1. otherwise H-covered Si(001)-2×1, reaction AsH3(g) → AsH2* + H* (dissociative adsorption) at the two atoms of one dimer (bare Si and bare Si), 2.36 nm² cell: r2SCAN+rVV10 d(As-Si) of the new bond, product 2.38 Å, d(H-Si) of the new bond, product 1.49 Å